Calculated properties

According to HISS, the N_O defect in amorphous InGaZnO₄ (O site originally coordinated by Ga (1.84 Å), Zn (1.96 Å) and In (2.19 Å)) (remark: a learned potential made the glass; not checked against measurements, and a related check on crystals missed; one site in one model; includes a lasting rearrangement of the glass) has a ΔE for filling V_O with ½N₂ (q = 0 → -1, EF = E_CBM, negative if favorable) of -0.51 eV and a ΔE for filling V_O with ½N₂ (q = +2 → -1, EF = E_CBM, negative if favorable) of -0.29 eV.